Simulation summary

compound & space group & system & functional & remark & result & measured \\
\hline
Nb2Pd & I4/mcm & - & PBEsol & doubtful & phonon-limited in-plane resistivity ρ_ab at 300 K 107.4 μΩ·cm; c-axis ρ_e-ph at 300 K 82.85 μΩ·cm; e-ph coupling constant 1.166; electronic mean free path ℓ at 300 K 1.271 nm & - \\
ScZrP2 & R-3m & - & r2SCAN & - & phonon-limited in-plane resistivity ρ_ab at 300 K 19.06 μΩ·cm; c-axis ρ_e-ph at 300 K 19.97 μΩ·cm; e-ph coupling constant 0.388; electronic mean free path ℓ at 300 K 6.994 nm & - \\
TiCuSiP & P4/nmm & on the lattice of ZrCuSiP & r2SCAN & - & phonon-limited in-plane resistivity ρ_ab at 300 K 25.13 μΩ·cm; c-axis ρ_e-ph at 300 K 73.49 μΩ·cm; e-ph coupling constant 0.259; electronic mean free path ℓ at 300 K 8.899 nm & - \\
MoRuSi & #107 & - & r2SCAN & - & phonon-limited in-plane resistivity ρ_ab at 300 K 30.19 μΩ·cm; c-axis ρ_e-ph at 300 K 60.63 μΩ·cm; e-ph coupling constant 0.990; electronic mean free path ℓ at 300 K 4.282 nm & - \\
ordered Hf0.5Zr0.5Rh3 & #123 & on the lattice of HfNbRh6 & r2SCAN & - & phonon-limited in-plane resistivity ρ_ab at 300 K 10.26 μΩ·cm; c-axis ρ_e-ph at 300 K 9.984 μΩ·cm; e-ph coupling constant 0.308; electronic mean free path ℓ at 300 K 9.364 nm & - \\
Mg3Y3AuSi2 & #189 & - & PBEsol & doubtful & phonon-limited in-plane resistivity ρ_ab at 300 K 91.54 μΩ·cm; c-axis ρ_e-ph at 300 K 25.27 μΩ·cm; e-ph coupling constant 0.146; electronic mean free path ℓ at 300 K 11.97 nm & - \\
BaPdCuGa & #160 & - & r2SCAN & - & phonon-limited in-plane resistivity ρ_ab at 300 K 22.16 μΩ·cm; c-axis ρ_e-ph at 300 K 176.5 μΩ·cm; e-ph coupling constant 0.742; electronic mean free path ℓ at 300 K 4.199 nm & - \\
La2TeS & R-3m & - & r2SCAN & doubtful & phonon-limited in-plane resistivity ρ_ab at 300 K 39.16 μΩ·cm; c-axis ρ_e-ph at 300 K 173.8 μΩ·cm; e-ph coupling constant 0.190; electronic mean free path ℓ at 300 K 9.315 nm & - \\
BaCu2Al & #194 & - & r2SCAN & - & phonon-limited in-plane resistivity ρ_ab at 300 K 14.95 μΩ·cm; c-axis ρ_e-ph at 300 K 126.8 μΩ·cm; e-ph coupling constant 0.454; electronic mean free path ℓ at 300 K 6.932 nm & - \\
ordered Hf0.75Zr0.25C & #123 & - & PBEsol & - & phonon-limited in-plane resistivity ρ_ab at 300 K 15.42 μΩ·cm; c-axis ρ_e-ph at 300 K 14.93 μΩ·cm; e-ph coupling constant 0.178; electronic mean free path ℓ at 300 K 22.22 nm & - \\
ScAu5Si & P4/mmm & - & r2SCAN & - & phonon-limited in-plane resistivity ρ_ab at 300 K 18.40 μΩ·cm; c-axis ρ_e-ph at 300 K 20.22 μΩ·cm; e-ph coupling constant 0.579; electronic mean free path ℓ at 300 K 5.890 nm & - \\
IrCu & #141 & on the lattice of IrRh & PBEsol & - & phonon-limited in-plane resistivity ρ_ab at 300 K 23.83 μΩ·cm; c-axis ρ_e-ph at 300 K 31.68 μΩ·cm; e-ph coupling constant 0.421; electronic mean free path ℓ at 300 K 3.951 nm & - \\
PtIr2CuAl4 & #99 & - & r2SCAN & - & phonon-limited in-plane resistivity ρ_ab at 300 K 16.06 μΩ·cm; c-axis ρ_e-ph at 300 K 20.85 μΩ·cm; e-ph coupling constant 0.366; electronic mean free path ℓ at 300 K 18.97 nm & - \\
AlZr3Ti2 & #123 & - & r2SCAN & doubtful & phonon-limited in-plane resistivity ρ_ab at 300 K 81.15 μΩ·cm; c-axis ρ_e-ph at 300 K 136.5 μΩ·cm; e-ph coupling constant 1.438; electronic mean free path ℓ at 300 K 1.273 nm & - \\
Ta2CoAl3 & #166 & at 7.5 GPa & r2SCAN & - & phonon-limited in-plane resistivity ρ_ab at 300 K 37.96 μΩ·cm; c-axis ρ_e-ph at 300 K 28.88 μΩ·cm; e-ph coupling constant 0.363; electronic mean free path ℓ at 300 K 4.265 nm & - \\
Hf2GaN & #160 & at 5 GPa & PBEsol & - & phonon-limited in-plane resistivity ρ_ab at 300 K 17.18 μΩ·cm; c-axis ρ_e-ph at 300 K 32.14 μΩ·cm; e-ph coupling constant 0.327; electronic mean free path ℓ at 300 K 8.078 nm & - \\
Hf2V2W3 & #166 & - & r2SCAN & - & phonon-limited in-plane resistivity ρ_ab at 300 K 39.59 μΩ·cm; c-axis ρ_e-ph at 300 K 36.12 μΩ·cm; e-ph coupling constant 0.701; electronic mean free path ℓ at 300 K 2.917 nm & - \\
Ta2WSi2 & #127 & - & r2SCAN & - & phonon-limited in-plane resistivity ρ_ab at 300 K 37.36 μΩ·cm; c-axis ρ_e-ph at 300 K 47.83 μΩ·cm; e-ph coupling constant 0.639; electronic mean free path ℓ at 300 K 3.839 nm & - \\
IrPt & P4/mmm & - & PBEsol & - & phonon-limited in-plane resistivity ρ_ab at 300 K 8.453 μΩ·cm; c-axis ρ_e-ph at 300 K 7.205 μΩ·cm; e-ph coupling constant 0.489; electronic mean free path ℓ at 300 K 5.398 nm & - \\
Cu2Ge & #189 & - & r2SCAN & - & phonon-limited in-plane resistivity ρ_ab at 300 K 17.15 μΩ·cm; c-axis ρ_e-ph at 300 K 15.58 μΩ·cm; e-ph coupling constant 0.494; electronic mean free path ℓ at 300 K 8.289 nm & - \\
BaAuCuZn & #160 & - & r2SCAN & - & phonon-limited in-plane resistivity ρ_ab at 300 K 17.38 μΩ·cm; c-axis ρ_e-ph at 300 K 59.07 μΩ·cm; e-ph coupling constant 0.505; electronic mean free path ℓ at 300 K 6.471 nm & - \\
Ca2AuB & #160 & - & r2SCAN & - & phonon-limited in-plane resistivity ρ_ab at 300 K 24.17 μΩ·cm; c-axis ρ_e-ph at 300 K 58.72 μΩ·cm; e-ph coupling constant 0.417; electronic mean free path ℓ at 300 K 6.811 nm & - \\
Mg2Y3Ag & P4/mmm & - & r2SCAN & - & phonon-limited in-plane resistivity ρ_ab at 300 K 47.31 μΩ·cm; c-axis ρ_e-ph at 300 K 55.63 μΩ·cm; e-ph coupling constant 0.592; electronic mean free path ℓ at 300 K 3.617 nm & - \\
TaZrC & P31m & - & r2SCAN & - & phonon-limited in-plane resistivity ρ_ab at 300 K 120.8 μΩ·cm; c-axis ρ_e-ph at 300 K 120.3 μΩ·cm; e-ph coupling constant 0.658; electronic mean free path ℓ at 300 K 2.173 nm & - \\
Y2MgAl & #123 & - & r2SCAN & - & phonon-limited in-plane resistivity ρ_ab at 300 K 35.46 μΩ·cm; c-axis ρ_e-ph at 300 K 31.80 μΩ·cm; e-ph coupling constant 0.258; electronic mean free path ℓ at 300 K 7.853 nm & - \\
BaZn5 & P6/mmm & - & PBEsol & - & phonon-limited in-plane resistivity ρ_ab at 300 K 19.11 μΩ·cm; c-axis ρ_e-ph at 300 K 157.3 μΩ·cm; e-ph coupling constant 0.842; electronic mean free path ℓ at 300 K 5.617 nm & - \\
Hf2CSe & #166 & - & r2SCAN & - & phonon-limited in-plane resistivity ρ_ab at 300 K 27.35 μΩ·cm; c-axis ρ_e-ph at 300 K 258.4 μΩ·cm; e-ph coupling constant 0.226; electronic mean free path ℓ at 300 K 10.13 nm & - \\
ScRhCu2 & P4/mmm & - & r2SCAN & - & phonon-limited in-plane resistivity ρ_ab at 300 K 10.15 μΩ·cm; c-axis ρ_e-ph at 300 K 13.57 μΩ·cm; electronic mean free path ℓ at 300 K 28.10 nm & - \\
Ru2Cu & #139 & - & r2SCAN & - & phonon-limited in-plane resistivity ρ_ab at 300 K 6.051 μΩ·cm; c-axis ρ_e-ph at 300 K 11.60 μΩ·cm; electronic mean free path ℓ at 300 K 10.71 nm & - \\
MgScRh & #189 & - & r2SCAN & - & phonon-limited in-plane resistivity ρ_ab at 300 K 49.65 μΩ·cm; c-axis ρ_e-ph at 300 K 47.23 μΩ·cm; e-ph coupling constant 0.505; electronic mean free path ℓ at 300 K 3.828 nm & - \\
Zr4Cu & #139 & on the lattice of Zr4Ag & PBEsol & - & phonon-limited in-plane resistivity ρ_ab at 300 K 64.91 μΩ·cm; c-axis ρ_e-ph at 300 K 84.42 μΩ·cm; e-ph coupling constant 0.672; electronic mean free path ℓ at 300 K 3.421 nm & - \\
body-centered cubic tantalum & - & -1.2% uniaxial strain along [111] & r2SCAN & - & phonon-limited in-plane resistivity ρ_ab at 300 K 14.37 μΩ·cm; c-axis ρ_e-ph at 300 K 14.29 μΩ·cm; e-ph coupling constant 1.026; electronic mean free path ℓ at 300 K 3.350 nm & unstrained Ta (Im-3m): electron–phonon coupling constant 0.69 (empirical, from tunnelling or Tc measurements); unstrained Ta (bcc, Im-3m): resistivity 12.5 μΩ cm (298 K), resistivity 12.45 μΩ cm (298 K) \\